Simulation summary

formula	space group	case	theory	V/N [A^3/atom]
Ag₅Al₄	P1̄, triclinic	+1.5% uniaxial strain parallel to [001]	PBEsol	16.2
CsLuTe₂	P6₃/mmc, hexagonal	-	CAM-B3LYP+SOC	39.3